First-principles data

## KBa6Rh2As [#164]
r2SCAN meta-GGA results
density: 3.84 g/cc
crystal binding energy relative to isolated atoms: 3.11 eV/atom

## PdPtI8 [Cmmm]
rev-vdW-DF2 results
density: 6.53 g/cc
energy above the lowest-energy combination of other phases: 36 meV atom⁻¹
density of states at the Fermi level: 0.44 per eV per atom

## NbI2Cl3 [#59]
r2SCAN+rVV10 results
density: 3.45 g/cc
energy above the lowest-energy combination of other phases: 58 meV atom⁻¹
crystal binding energy relative to isolated atoms: 3.37 eV/atom

## SrGa2H2 [#164]
r2SCAN+rVV10 results
density: 4.94 g/cc
energy above the lowest-energy combination of other phases: -80 meV atom⁻¹
crystal binding energy relative to isolated atoms: 3.07 eV/atom
density of states at the Fermi level: 0.03 per eV per atom

## V2Mn3Si2 [#71], NSP calculation
r2SCAN meta-GGA results
density: 6.28 g/cc
crystal binding energy relative to isolated atoms: 4.20 eV/atom
density of states at the Fermi level: 0.802 per eV per atom

## Sb2O3 [P42/nmc]
r2SCAN+rVV10 results
density: 6.12 g/cc
crystal binding energy relative to isolated atoms: 4.23 eV/atom
experiment: Sb2O3 (phase not stated): density 5.76 g/cm³ (one of two listed values), cohesive energy 4.14 eV per atom (heats of formation)

## CaGeN2 [#122]
r2SCAN+rVV10 results
density: 4.50 g/cc
energy above the lowest-energy combination of other phases: -141 meV atom⁻¹
crystal binding energy relative to isolated atoms: 4.83 eV/atom

## NaHS [#160]
r2SCAN+rVV10 results
density: 1.87 g/cc
energy above the lowest-energy combination of other phases: -94 meV atom⁻¹
crystal binding energy relative to isolated atoms: 3.00 eV/atom
experiment: NaHS (R-3m): density 1.79 g/cm³ (298 K)

## Na3BaMgSn [#129]
r2SCAN meta-GGA results
density: 2.57 g/cc
crystal binding energy relative to isolated atoms: 1.99 eV/atom
density of states at the Fermi level: 0.362 per eV per atom

## ThRuTe [F-43m]
r2SCAN meta-GGA results
density: 10.26 g/cc
energy above the lowest-energy combination of other phases: 95 meV atom⁻¹
crystal binding energy relative to isolated atoms: 5.68 eV/atom

## SrSnGeSe3S [P21/m]
r2SCAN+rVV10 results
density: 4.85 g/cc
energy above the lowest-energy combination of other phases: 85 meV atom⁻¹
crystal binding energy relative to isolated atoms: 3.87 eV/atom

## YAu2Cl7 [#1], NSP calculation
r2SCAN+D4 results
density: 4.51 g/cc

## RbSnF3 [#62]
r2SCAN+rVV10 results
density: 4.38 g/cc
energy above the lowest-energy combination of other phases: 20 meV atom⁻¹
crystal binding energy relative to isolated atoms: 4.12 eV/atom

## HfZr2B4Cl2 [#164]
optB86b-vdW results
density: 6.49 g/cc
density of states at the Fermi level: 0.13 per eV per atom

## trechmannite AgAsS2
r2SCAN+rVV10 results
density: 4.82 g/cc
energy above the lowest-energy combination of other phases: -15 meV atom⁻¹
crystal binding energy relative to isolated atoms: 3.27 eV/atom
experiment: density 4.77 g/cm³ (trechmannite, synthetic, X-ray density)

## LaNiPb [I41md]
r2SCAN meta-GGA results
density: 8.92 g/cc
crystal binding energy relative to isolated atoms: 4.25 eV/atom
density of states at the Fermi level: 0.757 per eV per atom

## Mg3Ag12Hg3Ga2 [R32]
r2SCAN meta-GGA results
density: 9.60 g/cc
energy above the lowest-energy combination of other phases: 34 meV atom⁻¹
crystal binding energy relative to isolated atoms: 2.38 eV/atom
density of states at the Fermi level: 0.20 per eV per atom

## Li2MgAl3 [#141]
DFT (PBEsol) results
density: 1.94 g/cc
density of states at the Fermi level: 0.37 per eV per atom

## In4As2Se3 [#44]
r2SCAN meta-GGA results
density: 5.23 g/cc
energy above the lowest-energy combination of other phases: 11 meV atom⁻¹
crystal binding energy relative to isolated atoms: 3.09 eV/atom

## ZrGeSb [#129]
r2SCAN+rVV10 results
density: 7.54 g/cc
crystal binding energy relative to isolated atoms: 4.96 eV/atom
density of states at the Fermi level: 0.31 per eV per atom

## Mo2ReAlB2 [#119]
r2SCAN meta-GGA results
density: 10.18 g/cc
energy above the lowest-energy combination of other phases: 20 meV atom⁻¹
crystal binding energy relative to isolated atoms: 6.25 eV/atom
density of states at the Fermi level: 0.41 per eV per atom

## Sr2Au3Ge5 [Ibam]
DFT (PBE) results
density: 8.41 g/cc
energy above the lowest-energy combination of other phases: -2 meV atom⁻¹
crystal binding energy relative to isolated atoms: 3.56 eV/atom
density of states at the Fermi level: 0.32 per eV per atom

## Sr2RuH4 [#123]
r2SCAN meta-GGA results
density: 4.45 g/cc
density of states at the Fermi level: 0.117 per eV per atom

## Cs3GaF6 [#87]
r2SCAN meta-GGA results
density: 4.68 g/cc
energy above the lowest-energy combination of other phases: 10 meV atom⁻¹
crystal binding energy relative to isolated atoms: 4.06 eV/atom

## Ga2GeO5 [#2]
r2SCAN meta-GGA results
density: 5.74 g/cc
energy above the lowest-energy combination of other phases: 12 meV atom⁻¹
crystal binding energy relative to isolated atoms: 4.94 eV/atom
experiment: Ga2GeO5 (Pnnm): density 4.98 g/cm³

## SrBi [Pm-3m]
DFT-LDA results
density: 7.54 g/cc
density of states at the Fermi level: 0.89 per eV per atom

## Cs3HgH4Cl [#140]
r2SCAN+rVV10 results
density: 4.26 g/cc
crystal binding energy relative to isolated atoms: 2.18 eV/atom

## wolframite NiWO4
r2SCAN+U results
density: 7.91 g/cc
energy above the lowest-energy combination of other phases: -62 meV atom⁻¹

## LiCoH3 [Pm-3m]
DFT (PBE) results
density: 3.48 g/cc
energy above the lowest-energy combination of other phases: -28 meV atom⁻¹
crystal binding energy relative to isolated atoms: 2.88 eV/atom
density of states at the Fermi level: 0.23 per eV per atom

## MgAgAs-type YAuPb
r2SCAN meta-GGA results
density: 10.43 g/cc
energy above the lowest-energy combination of other phases: -97 meV atom⁻¹
crystal binding energy relative to isolated atoms: 4.28 eV/atom
density of states at the Fermi level: 0.03 per eV per atom

## Ac3Po4 [#220]
r2SCAN meta-GGA results
density: 9.35 g/cc
energy above the lowest-energy combination of other phases: 10 meV atom⁻¹
crystal binding energy relative to isolated atoms: 4.30 eV/atom
density of states at the Fermi level: 1.00 per eV per atom

## KGaGe [#194]
r2SCAN meta-GGA results
density: 3.60 g/cc
crystal binding energy relative to isolated atoms: 2.81 eV/atom